{"compound": "a-SiO2 with 4.1 Si-CH3 groups/nm²", "system": "etch step (*O)3Si(CH3) + HCl(g) → (*O)3SiCl + CH4(g) (HCl replacing CH3), at the Si that starts bonded to O at 1.62, O at 1.64, O at 1.67 and C at 1.85 Å, whose 1.85 Å bond breaks, 1.45 nm² cell", "method": "r²SCAN+rVV10", "remark": "one patch of a glass that a learned potential made; one site of one small amorphous model", "zero-point vibrational energy (ZPVE) correction to the barrier height from the adsorbed state [eV]": -0.03, "zero-point energy correction to the TS energy with respect to the isolated reactants [eV]": 0.02, "zero-point energy correction to the adsorption energy prior to reaction [eV]": 0.04}
{"compound": "2×1-reconstructed Si(001), otherwise H-terminated", "system": "reaction Si2H6(g) → Si2H5* + H* (dissociative adsorption) at the two atoms of one dimer (bare Si and bare Si), 2.36 nm² cell", "method": "r²SCAN+rVV10", "ZPE(TS) − ZPE(adsorbed state) [eV]": -0.02, "ZPE correction to the transition state energy, referenced to the separated reactants [eV]": 0.02, "ZPE correction to the adsorption energy of the unreacted adsorbed state [eV]": 0.03, "zero-point vibrational contribution to the energy of reaction, with the separated reactants as the zero of energy and the product as the final state [eV]": 0.05}
{"compound": "otherwise clean Si(001)-2×1, with its top two layers of Ge", "system": "reaction H* + H* → H2(g) (recombinative desorption) at neighbouring atoms of two dimers in one row (Ge-H and Ge-H), 2.36 nm² cell", "method": "r²SCAN+rVV10", "remark": "the reference surface relaxed to a lower form", "ZPE correction to the barrier [eV]": -0.11, "zero-point energy correction to the reaction energy to the separated products [eV]": -0.13}